Hf12TiN7F in P1, no spin | r2SCAN meta-GGA | E_f: -1.4 eV atom⁻¹
La2Au6Sn intermetallic in P-3m1 | r2SCAN meta-GGA | E_f: -0.7 eV atom⁻¹